Computed values

Q: What does DFT (LDA) give for Ge2IrMn (P6/mmm)?
A: The DOS within ~0.4 eV of E_F is 0.543 states/eV per atom, the spin polarization around the Fermi energy is -8.36 % and the largest single-site spin moment (m_max) is 1.746 Bohr magnetons.

Q: What does TPSS give for an As dopant on a Ge site (AsGe) (site 2 of 4) in CGe7Si8 (Amm2) (doped with 14.3% arsenic)?
A: The DOS within ~0.4 eV of E_F is 0.135 states/eV per atom.

Task: estimate the PBE+D3(BJ) result for a P dopant on a S site (PS) (next to 3 Nb) in NbS4W (P-6m2) (1 in every 16 substituted).
Answer: DOS within ~0.4 eV of E_F 0.389 states/eV per atom

Q: What does DFT-PBE give for ZrTiSi2 (Pmn21)?
A: The DOS within ~0.4 eV of E_F is 0.366 states/eV per atom.

Task: estimate the DFT-PBEsol result for a neutral Ge vacancy (site 2 of 2) in R8 Ge (R-3) (32-atom cell).
Answer: DOS within ~0.4 eV of E_F 0.233 states/eV per atom

Task: estimate the r2SCAN+rVV10 result for a neutral Se-on-Pt antisite in PtSeTe (P3m1) (27-atom cell).
Answer: DOS within ~0.4 eV of E_F 0.341 states/eV per atom

Q: What does DFT (LDA) give for a F dopant on an O site (FO) (next to 2 Ru and 1 W) in O4RuW (P-42_1m) (1 in every 16 substituted)?
A: The DOS within ~0.4 eV of E_F is 0.336 states/eV per atom.

Task: estimate the DFT (LDA) result for an In dopant on a Sn site (InSn) in alpha-OSn (P4/nmm) (doped with 6.25% indium).
Answer: DOS within ~0.4 eV of E_F 0.099 states/eV per atom

Task: estimate the GFN1-xTB (tight binding) result for an Al dopant on a Si site (AlSi) in CGe2Si (R3m) (1 in every 7 substituted).
Answer: DOS within ~0.4 eV of E_F 0.197 states/eV per atom

Task: estimate the DFT-PBE result for an Al dopant on a Si site (AlSi) (next to 1 Pd, 5 Pt and 2 Si) in GePdPt3Si3 (Pm) (1 in every 12 substituted).
Answer: DOS within ~0.4 eV of E_F 0.245 states/eV per atom

Task: estimate the r2SCAN+SOC result for Zr substituting for Ti (site 2 of 2) in WTi3C4 (R-3m) (1 in 12).
Answer: DOS within ~0.4 eV of E_F 0.259 states/eV per atom

Task: estimate the DFT-r2SCAN result for a neutral Ta self-interstitial (Ta_i) in CNbTa (P3m1) (simulation box of 27 atoms).
Answer: DOS within ~0.4 eV of E_F 0.341 states/eV per atom